{"compound": "orthorhombic ZnGaSbTe", "space_group": "Pmm2", "method": "r²SCAN+rVV10", "volume [Å³/atom]": 28.3}